First-principles data

Q: What does DFT-LDA give for AlCd₃Pd₄ (I4/mmm, no. 139)?
A: The enthalpy of formation is -0.53 eV per atom.

Task: estimate the SevenNet-l3i5 (machine-learned potential) result for Ca₃SeO₆ (R3̄, no. 148).
Answer: atomic volume 12.8 A^3/atom